Calculated properties

Compound; Space group; Method; Volume [Å³ per atom]
Ag2Ga; P-62m; PET-OMat-S (machine-learned potential); 17.3